* reaction of adsorbed Al(CH3)3 with adsorbed MoO2Cl2 to form adsorbed Al(CH3)3Cl and MoO2Cl on Mo(111): harmonic transition-state theory on optB88-vdW//rev-vdW-DF2 (remark: the same calculation in rev-vdW-DF2 missed its lab check on barriers; only an estimate, as no saddle converged) log10 of the forward rate constant in site⁻¹ s⁻¹ at 200 °C and unit coverages -8.4, log10 of the forward rate constant in site⁻¹ s⁻¹ at 300 °C and unit coverages -4.7, log10 of the forward rate constant in site⁻¹ s⁻¹ at 400 °C and unit coverages -2.1, log10 of the reverse rate constant in s⁻¹ at 300 °C, per site at unit coverages 1.2
* the reaction CF3C(O)2CHC(CF3)O* → CHC(CF3)O* + CF3C(O)O* on Ir(111): harmonic transition-state theory on r²SCAN+rVV10//rev-vdW-DF2 (remark: the same calculation in rev-vdW-DF2 missed its lab check on barriers) 200 °C forward rate constant, log10(k/s⁻¹) 11.4, 300 °C forward rate constant, log10(k/s⁻¹) 11.7, 400 °C forward rate constant, log10(k/s⁻¹) 11.9, log10 of the reverse rate constant in s⁻¹ at 300 °C, per site at unit coverages 2.7
* the reaction Ti(CH3)Cl3* + H* → Ti(CH3)Cl2* + HCl* on Al-terminated γ-TiAl(110): harmonic transition-state theory on optB88-vdW//rev-vdW-DF2 (remark: the same calculation in rev-vdW-DF2 missed its lab check on barriers) log10 of the forward rate constant in site⁻¹ s⁻¹ at 200 °C and unit coverages -9.1, log10 of the forward rate constant in site⁻¹ s⁻¹ at 300 °C and unit coverages -4.9, log10 of the forward rate constant in site⁻¹ s⁻¹ at 400 °C and unit coverages -2.0, log10 of the reverse rate constant in s⁻¹ at 300 °C, per site at unit coverages 11.7
* dissociation of adsorbed PCH3 into CH3* and P* on Al-terminated θ-CuAl2(001): harmonic transition-state theory on r²SCAN+rVV10//rev-vdW-DF2 (remark: the same calculation in rev-vdW-DF2 missed its lab check on barriers) 200 °C forward rate constant, log10(k/s⁻¹) 0.2, 300 °C forward rate constant, log10(k/s⁻¹) 2.5, 400 °C forward rate constant, log10(k/s⁻¹) 4.0, log10 of the reverse rate constant in s⁻¹ at 300 °C, per site at unit coverages -1.6
* step BF* + H* → HF* + B* on the (110) facet of W: harmonic transition-state theory on RPBE//rev-vdW-DF2 (remark: only an estimate, as no saddle converged) log10 of the forward rate constant in site⁻¹ s⁻¹ at 200 °C and unit coverages -12.7, log10 of the forward rate constant in site⁻¹ s⁻¹ at 300 °C and unit coverages -8.1, log10 of the forward rate constant in site⁻¹ s⁻¹ at 400 °C and unit coverages -4.8, log10 of the reverse rate constant in s⁻¹ at 300 °C, per site at unit coverages 9.1
* amidinate ligand transfer to the Ru(10-11) surface (RuO(Me-amd)* → RuO* + Me-amd*), Me-amd: N,N'-dimethylacetamidinate: harmonic transition-state theory on optB88-vdW//rev-vdW-DF2 (remark: the same calculation in rev-vdW-DF2 missed its lab check on barriers) 200 °C forward rate constant, log10(k/s⁻¹) 9.0, 300 °C forward rate constant, log10(k/s⁻¹) 9.9, 400 °C forward rate constant, log10(k/s⁻¹) 10.6, log10 of the reverse rate constant in s⁻¹ at 300 °C, per site at unit coverages 9.3
* CCHCH2CCCHCHC* fragmentation step giving CHCCCH2CHC* + CHC* on an Rh(211) slab: harmonic transition-state theory on rev-vdW-DF2 (remark: this method missed its lab check on barriers) 200 °C forward rate constant, log10(k/s⁻¹) 0.2, 300 °C forward rate constant, log10(k/s⁻¹) 2.5, 400 °C forward rate constant, log10(k/s⁻¹) 4.1, log10 of the reverse rate constant in s⁻¹ at 300 °C, per site at unit coverages -1.4
* surface reaction CH3C(O)O(ads) + O(ads) → CH2C(O)O(ads) + OH(ads) on Cu(111): harmonic transition-state theory on RPBE//rev-vdW-DF2 (remark: no saddle was found on the path) log10 of the forward rate constant in site⁻¹ s⁻¹ at 200 °C and unit coverages -0.4, log10 of the forward rate constant in site⁻¹ s⁻¹ at 300 °C and unit coverages 2.0, log10 of the forward rate constant in site⁻¹ s⁻¹ at 400 °C and unit coverages 3.8, log10 of the reverse rate constant in s⁻¹ at 300 °C, per site at unit coverages 12.2
* elementary step AlH(CH3)2* → AlH(CH3)* + CH3* over the Al/Ni termination of NiAl(110) after deposition of 12.8 Al atoms per nm², A = 0.94 nm²: harmonic transition-state theory on rev-vdW-DF2 (remark: this method missed its lab check on clean surfaces' barriers; the surface itself rearranges) 200 °C forward rate constant, log10(k/s⁻¹) 9.9, 300 °C forward rate constant, log10(k/s⁻¹) 10.3, 400 °C forward rate constant, log10(k/s⁻¹) 10.7, log₁₀ of the surface reaction probability per collision from the gas phase at 300 °C 0.0
* dissociation of adsorbed Al(CH3CH(CH2)CH3)(acac) into adsorbed Al(CH3CH(CH2)CH3) and adsorbed acac on the Al/Co-terminated CoAl(110) surface, acac: acetylacetonate: harmonic transition-state theory on rev-vdW-DF2 (remark: this method missed its lab check on barriers; the program warned about an electronic state; the saddle has no imaginary mode on a rigid slab; DFT didn't follow the whole path) 200 °C forward rate constant, log10(k/s⁻¹) 4.8, 300 °C forward rate constant, log10(k/s⁻¹) 6.3, 400 °C forward rate constant, log10(k/s⁻¹) 7.4
* loss of one F atom from adsorbed Al(CH3)F2 to the Al/Ir-terminated IrAl(110) surface, leaving Al(CH3)F* and F*: harmonic transition-state theory on RPBE//rev-vdW-DF2 200 °C forward rate constant, log10(k/s⁻¹) 6.5, 300 °C forward rate constant, log10(k/s⁻¹) 7.7, 400 °C forward rate constant, log10(k/s⁻¹) 8.6, log10 of the reverse rate constant in s⁻¹ at 300 °C, per site at unit coverages 12.0, log₁₀ of the surface reaction probability per collision from the gas phase at 300 °C -0.1
* elementary step AlCl2* + * → AlCl* + Cl* on Ni(111): harmonic transition-state theory on optB88-vdW//rev-vdW-DF2 (remark: the same calculation in rev-vdW-DF2 missed its lab check on barriers) 200 °C forward rate constant, log10(k/s⁻¹) 11.1, 300 °C forward rate constant, log10(k/s⁻¹) 11.3, 400 °C forward rate constant, log10(k/s⁻¹) 11.5, log10 of the reverse rate constant in s⁻¹ at 300 °C, per site at unit coverages 10.1